Simulation summary

LDA predicts that LaCuAu2 (space group I4/mmm) has a density of states within about 0.2 eV of the Fermi level of 0.397 states/eV per atom and a mean Fermi velocity of 6.900 10⁵ m/s. r2SCAN+rVV10 predicts that HfZrSe2Te2 (space group P-3m1) has a density of states within about 0.2 eV of the Fermi level of 0.213 states/eV per atom. LDA gives infinite-layer NiLaO₂ (under biaxial strain of -2.4% in the (001) plane, other dimensions fixed) a density of states within about 0.2 eV of the Fermi level of 0.308 states/eV per atom, a mean Fermi velocity of 5.125 10⁵ m/s and a largest spin moment on one atom of 0.000 μB. HISS+SOC predicts that Nb₃HfCN₃ (space group P3m1, trigonal) has a density of states within about 0.2 eV of the Fermi level of 0.326 states/eV per atom.